Simulation summary

| Compound | Space group | Case | Method | Result |
|---|---|---|---|---|
| Se4SiZr | I4_1/amd | - | PBEsol | effective mass of electrons 0.23 m_e |
| Sn8Ge7Si | P3m1 | +1.5% biaxial strain in the (11-20) plane | r²SCAN | lattice strain perpendicular to the (11-20) planes -0.930 % |